Simulation summary

WBeB [Pnma]
functional: DFT (r2SCAN)
D_calc: 11.92 g/cm^3
energy above the lowest-energy combination of other phases: 33 meV/atom
E_coh per atom: 6.30 eV/atom
density of states at the Fermi level: 0.28 per eV per atom